compound & space group & case & method & remark & result \\
\hline
Nb on Mo's site beside N on S's site in free-standing monolayer 2H-MoS2 & - & - & r²SCAN+rVV10 & not checked against measurements & formation energy when neutral (from bcc Nb, N2 gas, bcc Mo and α-S) 1.09 eV \\
single I-for-Ti substitution 4.5 Å deep in the Si-terminated C49-TiSi2(021) slab & - & axes a < c < b, I relaxes off the site & rev-vdW-DF2 & the real surface would probably be partly covered by its own adatoms; a host atom moved far off its site; metastable, as a structure with a displaced host atom lies over 1 eV lower & height h of I above the top atoms of the bare surface -3.43 angstrom; shift of I from its lattice site 1.08 angstrom; closest iodine–silicon contact distance 2.58 angstrom; closest iodine–titanium contact distance 3.00 angstrom; partial charge on I from Bader analysis -0.42 e; Δr_max (host atoms) 1.39 angstrom \\
wurtzite Al0.75Sc0.25N with Ca on 2.08% of the cation sites and O on 2.08% of the anion sites & - & fully relaxed, single Al35Sc12CaN47O SQS & PBEsol & the same calculation in r2SCAN+rVV10 missed its lab check & ε∞ (E ⊥ c) 5.22; εzz^∞ (z ∥ c) 5.45 \\
monoclinic hafnia & No. 14 & arsenic on the oxygen site (AsO), O sublattice position coordinated by 3 Hf atoms, mean separation 2.08 Å, total spin magnetization 1 μB (charge state 0), 0 μB (charge state -1) & r2SCAN & one charge is never the lowest (negative U); the host also self-traps holes; such energies were too low in their lab check & Eem^vert (h⁺ capture, initial q = -1) 1.87 eV; vertical photoionization energy for hole emission from charge state 0 3.63 eV \\
O-deficient, Y-doped monoclinic HfO2 (P21/c), 6.25% of cation sites holding Y and 1.56% of O sites empty for charge neutrality & - & polar-phase (111) in-plane lattice, ε∥ = +1%, this phase in its lowest-energy epitaxial orientation, single quasirandom Hf30Y2O63 supercell & HSE06 on r²SCAN+rVV10 geometries & not checked against measurements & calculated bandgap (counting any defect levels) 5.02 eV \\
N on Se's site beside a vacancy of Se in the same plane in free-standing monolayer 2H-MoSe2 & - & - & rev-vdW-DF2 & - & equilibrium charge state at midgap -1 e \\
amorphous InGaZnO_x (In/Ga/Zn molar ratio 1/3/6) & - & O atom (bonded to 2 In and 1 Zn; 3.18 Å from the defect) at an O vacancy holding two H (charge +2; as one H on metal and a hydroxyl; the missing O was bonded to 1 Ga and 3 Zn; nearest metals Ga at 1.8 Å, Zn at 2.1 Å, Zn at 2.3 Å, Zn at 2.8 Å and Zn at 3.3 Å) & LAK on r²SCAN geometries & such values missed their lab check; a learned potential made the glass; the structure isn't a minimum in HSE06 & ¹⁷O quadrupole coupling constant (C_Q) 5.45 MHz \\
the reaction HCOOH* → HCO* + OH* on Ru(10-15) & - & - & r²SCAN+rVV10//rev-vdW-DF2 & the same calculation in rev-vdW-DF2 missed its lab check & activation energy (Ea) relative to the adsorbed reactant state 0.48 eV; TS energy vs. gas-phase reactant -1.12 eV \\
the gas-phase silylation Rh(CH2CHCH2)(CO)2 + SiH4 → Rh(SiH3)(CO)2 + CH3CHCH2 & - & - & ωB97X-D3(BJ) & - & ΔrS(298 K, 1 bar) 51.4 J/(mol K); ΔZPE_rxn 5.7 kJ mol⁻¹ \\
amorphous Si3N4 with 4.3 NH2 and 4.3 NH per nm² & - & octylphosphonic acid adsorbed, 2.33 nm² cell & transition-state theory on HSE06-D3(BJ)//r²SCAN+rVV10 & not checked against measurements; one patch of a glass that a learned potential made; the slab has a lower form & Arrhenius desorption activation energy of the intact molecule at 250 °C 2.05 eV; log10 of the rate coefficient for molecular desorption in s⁻¹ at 150 °C -2.4; log10 of the rate coefficient for molecular desorption in s⁻¹ at 250 °C 2.3; log10 of the rate coefficient for molecular desorption in s⁻¹ at 350 °C 5.5; log10 of the rate coefficient for molecular desorption in s⁻¹ at 450 °C 7.7 \\
(001)-oriented polar orthorhombic Hf0.5Zr0.5O2 (space group Pca2_1) between short-circuited (110)-oriented molybdenum electrodes & - & up-polarized monodomain film of 8 cation planes, chemically ordered, abrupt contacts, mismatch taken up by straining the bcc Mo, cubic fluorite as the zero of P, top contact with a complete La layer replacing the outermost cations and 1/2 O missing per cation replaced & HSE06 band edges on the r²SCAN+rVV10 line-up & this method missed its lab check & φBn at the interface where P points from the electrode into the film 1.99 eV; electron Schottky barrier height with polarization pointing toward the interface 1.90 eV; Φp (P pointing away from the interface) 3.76 eV; p-type SBH (polarization into the interface) 3.85 eV \\
clean (110) facet of W & - & reaction AlMe3 → AlMe2* + Me* (AlMe3 = trimethylaluminium) at a full inhibitor layer of butanethiol (bound by BuSH → C4H9* + S* + ½ H2; 2.7 per nm²), simulation cell cross-section 1.48 nm² & r²SCAN+rVV10 & not checked against measurements; the inhibitors move aside, over an unknown barrier & ΔE_rxn (separated reactants → adsorbed products) -0.93 eV \\
amorphous In-Ga-Zn oxide (In:Ga:Zn = 1:1:4) & - & Ga atom (bonded to 4 O; 3.88 Å from the defect) at an O vacancy holding two H (charge +2; as one H on metal and a hydroxyl; the missing O was bonded to 4 Zn; nearest metals Zn at 2.0 Å, Zn at 2.3 Å, Zn at 2.3 Å, Zn at 2.3 Å and Zn at 3.5 Å) & LAK on r²SCAN geometries & such values missed their lab check; a learned potential made the glass & ⁷¹Ga quadrupolar coupling constant C_Q -20.6 MHz \\
amorphous In-Zn oxide (In:Zn = 1:1) & - & H atom (neighbours In at 1.81 Å (which has 5 O), In at 2.22 Å (4 O), In at 2.36 Å (4 O); nearest O at 2.42 and 2.84 Å; H at 2.25 Å) at an O vacancy holding two H (charge 0; as two H on metals; the missing O was bonded to 4 In; nearest metals In at 2.1 Å, In at 2.2 Å, In at 2.2 Å, In at 2.3 Å and Zn at 3.5 Å) & r2SCAN & such values missed their lab check, which had only other elements; a learned potential made the glass & C_Q(²H) 0.055 MHz; electric field gradient asymmetry parameter 0.26 \\
Ti adatom on free-standing O-doped 1H-MoTe2 monolayer (one upper-face Te replaced by O) & - & - & r²SCAN+rVV10 & not checked against measurements; a trap on the path costs more to leave; assumes that the spin changes freely & penetration barrier from above, relative to the landing site 2.27 eV; through-sheet diffusion barrier from below, starting at the landing site 1.73 eV \\
reaction Rh(acac)(cod)* + O* → Rh(cyclo[CCH2CH2CHCHCH2CH2CH])(acac)* + OH* on Rh(211) & - & acac: acetylacetonate, cod: 1,5-cyclooctadiene & rev-vdW-DF2 & this method puts whole depositions too far uphill & reaction energy relative to isolated adsorbed species, without coadsorbate interactions -1.12 eV \\